ErCu2ScTe4 (space group P3m1) | r2SCAN+rVV10 | K0 61 GPa
Ca2Rh2Al (space group Immm) | DFT (r2SCAN) | K0 80 GPa
LiSc4Pt3 (space group I4/mmm), (314) slab | DFT (r2SCAN) | WF 3.3 eV
CsCdBi (space group P4/nmm) | r2SCAN+rVV10 | mass per unit volume 6.63 g cm⁻³ | energy relative to the most stable decomposition products -74 meV atom⁻¹ | cohesion energy 1.99 eV/atom | D(EF) 0.12 per eV per atom